First-principles data

zirconium disilicide (space group I4/mmm) by DFT-LDA => density of states within about 0.2 eV of the Fermi energy 0.817 states/eV per atom, mean Fermi speed 4.498 10⁵ m/s
PdTaNbSe6, sheet, on the lattice of PdTaNbS6 by DFT (PBE) => density of states within about 0.2 eV of the Fermi energy 0.192 states/eV per atom
VZrS4 (space group P2/m) by DFT (PBE) => density of states within about 0.2 eV of the Fermi energy 0.484 states/eV per atom, degree of spin polarisation around EF 86.68 %, largest local magnetic moment (spin contribution) 1.278 μ_B
manganese nickel nitride (space group P4/mmm), +1% strain along [110], no Poisson relaxation by DFT (PBE) => density of states within about 0.2 eV of the Fermi energy 0.864 states/eV per atom, degree of spin polarisation around EF 55.56 %, largest local magnetic moment (spin contribution) 3.421 μ_B